Calculated properties

compound, case, method, remark, result
"amorphous multicomponent oxide with In, Ga and Zn cations in a mole ratio of 2:1:1", "O atom (bonded to 3 In; 2.69 Å from the defect) at an O vacancy holding two H (charge 0; as two H on metals; the missing O was bonded to 3 In; nearest metals In at 1.9 Å, In at 2.1 Å, In at 2.3 Å, In at 3.1 Å and Ga at 3.4 Å)", r2SCAN, not checked against measurements; a learned potential made the glass; with the core hole its sign may differ, initial-state O 1s binding-energy shift (relative to its element's mean in the defect-free film) -0.80 eV; initial-state O 1s binding-energy shift (relative to the same atom without the defect) 0.10 eV
α-cristobalite SiO₂(101) surface with 4.9 single silanol groups per nm², "band of the C-C stretch of CH3 bonded to C (the lower in wavenumber of 2 such; one mode per cell) at the reacting site after the step O-H* + Ru(EtCp)(dmpd) → O-Ru(dmpd)* + EtCpH (dmpd = 2,4-dimethylpentadienyl), A_cell = 1.6 nm²", PBEsol, not checked against measurements; the product may have lower forms, "infrared intensity (per cell, field normal to the surface) 0.0 km/mol"
"H/Ge(001)-(2×1), H-covered everywhere but the reaction site", "reaction AsH3(g) → AsH2* + H* (dissociative adsorption; AsH2 goes to the Ge atom and H to the Sn atom) at the two atoms of one dimer (bare Ge and bare Sn), lateral cell area of 2.56 nm²", transition-state theory on HSE06-D3(BJ)//r²SCAN+rVV10, r2SCAN+rVV10 missed its lab check on barriers; a lower path may exist, "log10 of the rate of crossing the barrier in s⁻¹ (from the gas at 1 Torr, per free site, 300 °C) 2.3; log10 of the rate of crossing the barrier in s⁻¹ (from the gas at 1 Torr, per free site, 400 °C) 2.3; log10 of the rate of crossing the barrier in s⁻¹ (from the gas at 1 Torr, per free site, 500 °C) 2.3; log10 of the rate constant of crossing the barrier in s⁻¹ (from the adsorbed state, 300 °C) 4.9; log10 of the rate constant of crossing the barrier in s⁻¹ (from the adsorbed state, 400 °C) 6.0; log10 of the rate constant of crossing the barrier in s⁻¹ (from the adsorbed state, 500 °C) 6.8"
the gas-phase ligand exchange TaH2Br3 + BH3 → TaH3Br2 + BH2Br, -, ωB97X-D3(BJ), -, reaction entropy at 298 K and 1 bar 27.5 J/(mol K); zero-point contribution to the reaction enthalpy -1.7 kJ/mol
hexagonal La₂O₃, "substitutional antimony on the lanthanum site, net magnetization 1 μB (q = -1), 0 μB (q = -2), metastable geometry for q = -1", HSE06, one charge is never the lowest (negative U), mass-weighted displacement ΔQ between the charge states (-1/-2) 3.78 amu^½ Å; largest displacement of an atom between the charge states (-1/-2) 0.21 Å
bare Pt(111), "reaction Br* + H* → HBr (ligand's removal by adsorbed hydrogen; following HBr → Br* + H*), 1.07 nm² cell", r²SCAN+rVV10, its electronic state is in doubt; the saddle covers only part of the step; the saddle may be that of another motion, Bader charge of the reacting Br atom at the transition state -0.16 e; Bader charge of the reacting H atom at the transition state 0.02 e
gaseous SCl3, name: sulfur trichloride, binary-encounter-Bethe (BEB) theory on G0W0 levels//ωB97X-D3(BJ), not checked against measurements, "electron-impact ionization rate coefficient (Maxwellian electrons, kT = 2 eV) 3.1e-16 m³/s; electron-impact ionization rate coefficient (Maxwellian electrons, kT = 3 eV) 2.8e-15 m³/s; electron-impact ionization rate coefficient (Maxwellian electrons, kT = 5 eV) 1.9e-14 m³/s; electron-impact ionization rate coefficient (Maxwellian electrons, kT = 10 eV) 1e-13 m³/s"
"Ge(100)-(2×1) with 0.5 ML OH and 0.5 ML H (one of each on every dimer, OH all on one side of the row)", "band of the symmetric N-C stretch of CH3 bonded to N (3 modes per cell) at the reacting site after the step O-H* + Hf(NMe2)4 → O-Hf(NMe2)3* + HNMe2, A_cell = 1.3 nm²", rev-vdW-DF2, the product may have lower forms, harmonic wavenumber (intensity-weighted mean) 936 cm-1
amorphous Hf2Si2O5N2, "one H2O molecule, at one cell's bottleneck, in a ring of 2 Hf, 4 Si, 1 N and 5 O atoms, centred 1.72 Å from the nearest atom of the undisturbed glass, closest contact H to O 1.38 Å", transition-state theory on r²SCAN+rVV10, "not checked against measurements; a learned potential made the glass; for the intact gas, which may also react with the glass; uncertain by an order of magnitude or more; a real film may be far more permeable", "log10 of the permeability in mol/(m s Pa) (that cell's, dilute gas, 200 °C) -27.0; log10 of the permeability in mol/(m s Pa) (that cell's, dilute gas, 400 °C) -23.8; log10 of the permeability in mol/(m s Pa) (that cell's, dilute gas, 900 °C) -20.5"
reaction 13/2 [AlH(CH3)2]2(g) + [NiCl2]2(g) → Ni2Al3(s) + 6 Al(CH3)3(g) + 4 Al(CH3)2Cl(g) + 13/2 H2(g), -, r²SCAN+rVV10//rev-vdW-DF2, "this method missed its lab check, putting depositions too far uphill", electronic reaction energy -4.32 eV; reaction free energy with each gas at 1 bar (200 °C) -10.59 eV; reaction free energy with each gas at 1 bar (300 °C) -11.78 eV; reaction free energy with each gas at 1 bar (400 °C) -12.98 eV
"NH₂/NH-terminated β-Si₃N₄(0001) (6.0 NH₂ nm⁻², 6.0 NH nm⁻²)", "band of the N-H stretch of hydrogen-bonded NH bonded to two Si (one mode per cell) at the reacting site after the step N-HfCl(NH2)2* + NH3 → N-Hf(NH2)3* + HCl (earlier: HfCl4 binds at N-H and loses Cl as HCl, then NH3 replaces the grafted group's Cl with NH2, releasing HCl (twice)), A_cell = 1.5 nm²", PBEsol, such values missed their lab check in r2SCAN+rVV10; the product may have lower forms, harmonic wavenumber 2979 cm-1
substitutional Ta on the Zr site in amorphous ZrB₂, site-averaged, RPBE on r²SCAN geometries, not checked against measurements; a learned potential made the glass; sites were chosen for an easy hop of the host's atom, barrier to hop into a neighbouring Zr vacancy 2.14 eV
amorphous oxide of In and Ga in the atomic ratio 1:2, "O atom (bonded to 1 In and 2 Ga; 2.72 Å from the defect) at an O vacancy with one H 2.3 Å away (charge -1; as H on metal; the missing O was bonded to 1 In and 3 Ga; the metals nearest to the vacant site are Ga at 1.6 Å, Ga at 1.7 Å, Ga at 2.3 Å, In at 2.7 Å and Ga at 3.3 Å)", LAK on r²SCAN geometries, "such values missed their lab check; a learned potential made the glass; metals trap two of the electrons, and in HSE06 such forms are almost never as stable as charge +1; the sign means little, as η is near 1", quadrupole coupling C_Q of ¹⁷O -4.01 MHz
"post-reactive complex for TiI₄ + In(CH₃)₃ → Ti(CH₃)I₃ + In(CH₃)₂I (ligand exchange, gas phase)", total electron spin 0, r²SCAN-D4//ωB97X-D3(BJ), not checked against measurements, enthalpy at 298 K relative to the separated reactants -53.1 kJ/mol
free monolayer of h-BN, "one impact of a neutral 35 eV Ar atom, incident along the normal, on a line that passes 0.71 Å from B at the top and 0.73 Å from N at the top, slab at 0 K, at the moment of the greatest force on the projectile", r²SCAN molecular dynamics, "one trajectory, not a mean", "force on the projectile 36.7 eV/Å; distance from the projectile to the nearest B atom 1.39 Å; depth of the projectile (below the host's highest atom, negative above it) -0.99 Å; kinetic energy of the projectile 9.28 eV"
4H-SiC, "complex formed by substitutional vanadium on the silicon site and substitutional fluorine on the carbon site, 4H polytype, charge +2, spin 1, on the hexagonal site of C and the quasi-cubic site of Si, about C1 symmetry, nucleus: V with 3 C at 1.99 to 2.03 Å and 1 F at 2.06 Å, part of the defect and with the most spin", PBEsol on HSE06 geometries, -, net spin on the atom (in its Voronoi cell) 1.751 electrons